[MACE-MPA-0 (machine-learned potential)] Sn2Ti2O7 (C2/m): lowest optical phonon at the zone centre (negative if imaginary) = 94.99 cm⁻¹
[hybrid DFT (HSE06)] ZnAgBa4 (P4/mmm) (remark: without LO-TO splitting): highest zone-center phonon frequency = 98 cm⁻¹
[optPBE-vdW] Ca5As5P3 (Cm): mean electron effective mass = 0.46 electron masses
[DFT (r2SCAN)] AuY2LiO2Te2 (P-4m2), under uniaxial strain of +2.4% in the [100] direction: energy relative to the unstrained cell = 4.067 meV/atom, uniaxial stress, positive in tension = 2.711 GPa